Computed values

WAl2 intermetallic [Cmcm], at 3 GPa
functional: r²SCAN
longest distance from W to its first shell of neighbours: 3.098 Å
change in volume: -1.697 %

zinc tungstate [P2/c], +1.2% uniaxial strain along [001]
functional: r²SCAN
longest distance from W to its first shell of neighbours: 2.139 Å
mean transverse strain: -0.420 %

WPdPt intermetallic [Cmcm], +1.2% biaxial strain in the (100) plane
functional: r²SCAN
longest distance from W to its first shell of neighbours: 2.813 Å
strain normal to the (100) plane: -0.714 %

tungsten trifluoride [C2/m], +0.8% biaxial strain in the (001) plane
functional: r²SCAN+rVV10
longest distance from W to its first shell of neighbours: 2.059 Å
strain normal to the (001) plane: -0.438 %

Ti2WMoS2Se6 [Pmm2], -2% biaxial strain in the (010) plane
functional: r²SCAN+D3(BJ)
longest distance from W to its first shell of neighbours: 2.518 Å
strain normal to the (010) plane: 0.965 %

NbW3 intermetallic [Immm], at 8 GPa
functional: r²SCAN
longest distance from W to its first shell of neighbours: 2.762 Å
change in volume: -2.668 %

NiWO4 [P2/c], -1% biaxial strain in the (001) plane
functional: HSE06
remark: not the ground state
longest distance from W to its first shell of neighbours: 2.103 Å
strain normal to the (001) plane: 0.764 %

β-WB [Cmcm]
functional: r²SCAN
longest distance from W to its first shell of neighbours: 2.487 Å

WTiMo2Te8 [Pmm2], at 2 GPa
functional: r²SCAN+rVV10
longest distance from W to its first shell of neighbours: 2.719 Å
change in volume: -4.973 %

WF5 [C2/c], -1.2% biaxial strain in the (001) plane
functional: r²SCAN+rVV10
longest distance from W to its first shell of neighbours: 1.980 Å
strain normal to the (001) plane: 0.220 %

Nb3W2Mo intermetallic [P2/m], +0.75% uniaxial strain along [001]
functional: r²SCAN
longest distance from W to its first shell of neighbours: 3.288 Å
mean transverse strain: -0.264 %

W5Ag intermetallic [Cmmm], -1% biaxial strain in the (001) plane
functional: r²SCAN
longest distance from W to its first shell of neighbours: 3.227 Å
strain normal to the (001) plane: 0.903 %